Simulation summary

Ba$_{9}$Ca$_{2}$Sr (P4/mmm, #123), neutral interstitial O, 24-atom host supercell by GGA-PBEsol → near-Fermi-level density of states (DOS, window half-width ≈ 0.4 eV) 1.343 states/eV per atom
As$_{3}$Ca$_{6}$O$_{2}$ (Fmmm, #69), Ge dopant on an As site (8-fold site), 1 in every 9 substituted by r²SCAN → near-Fermi-level density of states (DOS, window half-width ≈ 0.4 eV) 0.469 states/eV per atom
AuBaInZn (R3m, #160) by r²SCAN → near-Fermi-level density of states (DOS, window half-width ≈ 0.4 eV) 0.624 states/eV per atom
S$_{2}$TaTe$_{2}$Zr (P3m1, #156), Nb dopant on a Ta site, 1 in every 4 substituted by r2SCAN+rVV10 → near-Fermi-level density of states (DOS, window half-width ≈ 0.4 eV) 0.463 states/eV per atom
Mg3Zn3Ga2 (Cmcm) by N12 → near-Fermi-level density of states (DOS, window half-width ≈ 0.4 eV) 0.298 states/eV per atom
C$_{6}$Cr$_{3}$NbTa$_{2}$ (P3m1, #156), Si dopant on a C site (site 5 of 6), 1 in every 24 substituted by r²SCAN → near-Fermi-level density of states (DOS, window half-width ≈ 0.4 eV) 0.359 states/eV per atom, spin polarization near E$_{F}$ 24.98 %, net spin magnetisation per cell 22.77 μB, maximum atom-resolved spin moment 2.345 μB
As$_{2}$CsRu$_{2}$ (I4/mmm, #139) by r2SCAN+rVV10 → near-Fermi-level density of states (DOS, window half-width ≈ 0.4 eV) 0.706 states/eV per atom
Y2PTe (R3m) by HSE → near-Fermi-level density of states (DOS, window half-width ≈ 0.4 eV) 0.381 states/eV per atom
PtRh$_{4}$V$_{3}$ (Amm2, #38) by r²SCAN → near-Fermi-level density of states (DOS, window half-width ≈ 0.4 eV) 0.983 states/eV per atom, mixing energy relative to V$_{3}$Rh$_{5}$ and V$_{3}$Pt$_{5}$ in the Amm2 structure 0.835 meV atom⁻¹
Pd$_{3}$Pt$_{12}$Ru (P4/mmm, #123) by r2SCAN+D3(BJ)-ATM → near-Fermi-level density of states (DOS, window half-width ≈ 0.4 eV) 1.416 states/eV per atom
MgRh$_{6}$W (P4/mmm, #123), neutral interstitial C, 32-atom host supercell by r2SCAN+SOC → near-Fermi-level density of states (DOS, window half-width ≈ 0.4 eV) 0.681 states/eV per atom
D022 niobium trialuminide, La dopant on a Nb site, 1 in every 9 substituted by r2SCAN+SOC → near-Fermi-level density of states (DOS, window half-width ≈ 0.4 eV) 0.215 states/eV per atom
CaCu4Si3 (P4/mmm) by r2SCAN+D3(BJ) → near-Fermi-level density of states (DOS, window half-width ≈ 0.4 eV) 0.345 states/eV per atom
Ga$_{12}$PtY$_{4}$ (Im$\bar{3}$m, #229), Si dopant on a Ga site (12-fold site), 1 in every 24 substituted by r²SCAN → near-Fermi-level density of states (DOS, window half-width ≈ 0.4 eV) 0.264 states/eV per atom
BaAg2 (Cmmm) by MS-PBEl (remark: doubtful) → near-Fermi-level density of states (DOS, window half-width ≈ 0.4 eV) 0.395 states/eV per atom
B$_{2}$V$_{3}$ (P4/mbm, #127), Br dopant on a B site, 1 in every 12 substituted by GGA-PBEsol → near-Fermi-level density of states (DOS, window half-width ≈ 0.4 eV) 0.401 states/eV per atom
Pd$_{7}$Ta (C2/m, #12), neutral Pd vacancy (next to 12 Pd), 32-atom host supercell by r²SCAN → near-Fermi-level density of states (DOS, window half-width ≈ 0.4 eV) 0.567 states/eV per atom
bcc vanadium, substitutional Ge, 1 in every 32 substituted by GGA-PBEsol → near-Fermi-level density of states (DOS, window half-width ≈ 0.4 eV) 1.487 states/eV per atom
Al$_{9}$Mo$_{2}$Pt (R3, #146) by HSE → near-Fermi-level density of states (DOS, window half-width ≈ 0.4 eV) 0.309 states/eV per atom
C$_{2}$N$_{6}$Nb$_{3}$Ti$_{5}$ (Pm, #6), neutral C vacancy (next to 4 Nb and 2 Ti), 32-atom host supercell by r²SCAN → near-Fermi-level density of states (DOS, window half-width ≈ 0.4 eV) 0.401 states/eV per atom
V3Co (Pm-3n), Ir substituting for V, 1 in 24 by GGA-PBEsol → near-Fermi-level density of states (DOS, window half-width ≈ 0.4 eV) 1.101 states/eV per atom
Al$_{7}$CeInPd$_{2}$ (Cm, #8) by rVV10 → near-Fermi-level density of states (DOS, window half-width ≈ 0.4 eV) 0.670 states/eV per atom, spin polarization near E$_{F}$ 45.71 %, maximum atom-resolved spin moment 0.720 μB
CaGa$_{2}$La$_{2}$Ni$_{4}$ (C2/m, #12) by GGA-PBEsol → near-Fermi-level density of states (DOS, window half-width ≈ 0.4 eV) 0.660 states/eV per atom
ordered Mg$_{0.5}$Zn$_{0.5}$Ag (Fm$\bar{3}$m, #225), Ca dopant on a Mg site, 1 in every 8 substituted by r²SCAN → near-Fermi-level density of states (DOS, window half-width ≈ 0.4 eV) 0.268 states/eV per atom